DFT results

Calculations on radium carbonate [P63mc] with hybrid DFT (HSE06) yield a calculated energy gap of 5.95 eV.